Simulation summary

Q: What does WC give for a sheet of ZrSnS4?
A: The electron affinity is 6.34 eV.

Q: What does PBE+D3(BJ) give for a sheet of SnPt2Se3S3 (remark: doubtful)?
A: The electron affinity is 5.31 eV.

Q: What does RPBE give for a 2D slab of SnSb2Se2Te2 (uniaxially strained by +0.8% along a shortest lattice vector) (remark: doubtful)?
A: The electron affinity is 4.29 eV.

Task: estimate the PBE0@PBE result for a sheet of Bi2STe2 (remark: doubtful).
Answer: electron affinity 4.46 eV

Q: What does r2SCAN give for a 2D slab of Zr3Cl4F2?
A: The electron affinity is 2.85 eV.

Task: estimate the vdW-DF-cx result for a sheet of MgI2.
Answer: electron affinity 2.50 eV

Task: estimate the PBEsol result for a 2D slab of BiSbTe3.
Answer: electron affinity 4.36 eV

Q: What does LDA give for a 2D slab of BiSbBr6?
A: The electron affinity is 4.47 eV.

Task: estimate the PBEsol result for a sheet of Sn3BiSb5Te12.
Answer: electron affinity 4.30 eV

Q: What does PBE+SOC give for a 2D slab of ordered In0.5Ga0.5S (lattice parameters set to InGaSe2 values) (remark: doubtful)?
A: The electron affinity is 4.79 eV.

Task: estimate the PBEsol result for a 2D slab of MoW2Se6.
Answer: electron affinity 3.60 eV

Q: What does PBEsol+D3(BJ) give for a sheet of Zn2PBr (remark: doubtful)?
A: The electron affinity is 3.14 eV.